Q: What does ωB97M-V/SMD//B3LYP-D4 give for the second intermediate in the aqueous cleavage of the Si-Ge bond of Si(OSiH3)3-GeH3 (a cluster model of SiGe under its native oxide) by HF (3 further explicit waters, etchant at 1 mol/L, associative path; at this point: with the bond broken and a new group on the center) (remark: a structure keeps a stray imaginary mode)?
A: The IAO atomic charge at the Si centre is 2.00 e, the charge of the departing Ge atom in the intrinsic atomic orbital basis is -0.29 e and the bond order (Wiberg) of the new Si–F linkage is 0.63.

Q: What does ωB97M-V/SMD//B3LYP-D4 give for the third transition state in the aqueous cleavage of the Si-Si bond of SiH2(OH)-SiH3 (a cluster model of silicon) by HF (3 further explicit waters, etchant at 1 mol/L, associative path; at this point: 3 H transfers)?
A: The IAO atomic charge at the Si centre is 1.42 e and the charge of the departing Si atom in the intrinsic atomic orbital basis is -0.09 e.

Task: estimate the ωB97M-V/SMD//B3LYP-D4 result for the third transition state in the aqueous cleavage of the Si-Si bond of Si(OH)3-SiH3 (a cluster model of silicon) by OH⁻ (3 further explicit waters, etchant at 1 mol/L, associative path; at this point: H transfer).
Answer: IAO atomic charge at the Si centre 1.91 e and charge of the departing Si atom in the intrinsic atomic orbital basis -0.05 e

Task: estimate the ωB97M-V/SMD//B3LYP-D4 result for the second transition state in the aqueous cleavage of the Si-Si bond of SiH-Si at a corner of a ten-atom cage cut from silicon and capped with H, as on a (111) face (a cluster model of silicon) by OH⁻ (3 further explicit waters, etchant at 1 mol/L, direct path with no adduct; at this point: H transfer).
Answer: IAO atomic charge at the Si centre 0.71 e and charge of the departing Si atom in the intrinsic atomic orbital basis -0.08 e

Task: estimate the ωB97M-V/SMD//B3LYP-D4 result for the intermediate in the aqueous cleavage of the Si-C bond of Si(OH)3-CH2CH2SiH3 (a cluster model of SiC or SiCO) by acid hydrolysis with H3O⁺ (3 further explicit waters, etchant at 1 mol/L, dissociative path; at this point: with the bond broken and nothing in its place).
Answer: IAO atomic charge at the Si centre 1.92 e and charge of the departing C atom in the intrinsic atomic orbital basis -0.47 e

Task: estimate the ωB97M-V/SMD//B3LYP-D4 result for the third intermediate in the aqueous cleavage of the Si-Sn bond of SiF3-SnH3 (a cluster model of SiGeSn) by water (3 further explicit waters, in pure water, associative path; at this point: with the bond broken and a new group on the center).
Answer: IAO atomic charge at the Si centre 2.13 e, charge of the departing Sn atom in the intrinsic atomic orbital basis -0.09 e and bond order (Wiberg) of the new Si–O linkage 0.87

Task: estimate the ωB97M-V/SMD//B3LYP-D4 result for the 2nd intermediate of Si-Sn scission in SiGeSn wet etching (etchant HF, water solvent, cluster model SiH₃-SnH₃) (3 further explicit waters, etchant at 1 mol/L, associative path; at this point: with the bond broken and a new group on the center).
Answer: IAO atomic charge at the Si centre 1.08 e, charge of the departing Sn atom in the intrinsic atomic orbital basis -0.18 e and bond order (Wiberg) of the new Si–F linkage 0.57

Task: estimate the ωB97M-V/SMD//B3LYP-D4 result for the second transition state in the aqueous cleavage of the Si-N bond of Si(NHSiH3)2F-NHSiH3 (a cluster model of silicon nitride) by H3PO4 with H3O⁺ (3 further explicit waters, etchant at 1 mol/L, its parts already together, associative path; at this point: Si-N breaks).
Answer: IAO atomic charge at the Si centre 1.90 e and charge of the departing N atom in the intrinsic atomic orbital basis -1.03 e

Q: What does ωB97M-V/SMD//B3LYP-D4 give for the second intermediate in the aqueous cleavage of the Si-Si bond of Si(SiH3)(OH)2-SiH3 (a cluster model of silicon) by water (helped by ethylenediamine) (3 further explicit waters, etchant at 1 mol/L, associative path; at this point: with the bond broken and a new group on the center)?
A: The IAO atomic charge at the Si centre is 1.53 e and the charge of the departing Si atom in the intrinsic atomic orbital basis is -0.27 e.

Task: estimate the ωB97M-V/SMD//B3LYP-D4 result for the third transition state in the aqueous cleavage of the Si-Ge bond of Si(GeH3)3-GeH3 (a cluster model of SiGe) by F⁻ (3 further explicit waters, etchant at 1 mol/L, associative path; at this point: Si-O forms and H transfer).
Answer: IAO atomic charge at the Si centre 0.70 e, charge of the departing Ge atom in the intrinsic atomic orbital basis -0.14 e and Wiberg bond index (WBI) for the incipient Si–O bond 0.39

Task: estimate the ωB97M-V/SMD//B3LYP-D4 result for TS3 for Si–Ge bond cleavage in SiH₂(OH)-Ge(GeH₃)₃ (SiGe cluster model) by aqueous OH⁻ (3 further explicit waters, etchant at 1 mol/L, associative path; at this point: H transfer).
Answer: IAO atomic charge at the Si centre 1.34 e and charge of the departing Ge atom in the intrinsic atomic orbital basis -0.23 e

Task: estimate the ωB97M-V/SMD//B3LYP-D4 result for the third transition state in the aqueous cleavage of the Si-Si bond of Si(OH)2F-SiH3 (a cluster model of silicon) by OH⁻ (3 further explicit waters, etchant at 1 mol/L, associative path; at this point: H transfer).
Answer: IAO atomic charge at the Si centre 1.96 e and charge of the departing Si atom in the intrinsic atomic orbital basis -0.05 e